DFT results

We ran HSE on SnSeS (space group I212121) (1 + 1 superlattice) and found that its average electron effective mass is 0.34 m0.